orthorhombic Pd6TiZr2Mg3 [Immm] was studied in HISS (remark: doubtful: it includes the strain energy of another functional's geometry), where its enthalpy of mixing ΔH_mix from the Fm-3m end members MgZrPd2 and MgTiPd2 equals 2.164 meV/atom.